First-principles data

r²SCAN run on VNiRh₆ [I4/mmm, #139] finished: magnetic moment = 0.00 μB per atom
r²SCAN run on KIn(SeO₄)₂ [R3̄, #148] finished: mean Bader charge (K) = 0.91 e, mean Bader charge (In) = 2.12 e, mean Bader charge (Se) = 2.98 e, mean Bader charge (O) = -1.12 e